Calculated properties

| formula | case | functional | remark | ²⁷Al C_Q [MHz] | net unpaired spin inside the atomic Voronoi polyhedron [electrons] |
|---|---|---|---|---|---|
| α-Al2O3 | Ge-F pair (GeAl–FO), charge +1, spin 1/2, about C1 symmetry, nucleus: Al with 6 O at 1.86 to 1.97 Å, 3.55 Å from the atom with the most spin | DD-PBE0 on HSE06 geometries | this charge is never the stable one | 2.11 | 0.003 |